DFT results

| Compound | Space group | Functional | Density of states within about 0.2 eV of the Fermi level [states/eV per atom] |
|---|---|---|---|
| W3Mo2C5 | P-6m2 | HSE06 hybrid DFT | 0.116 |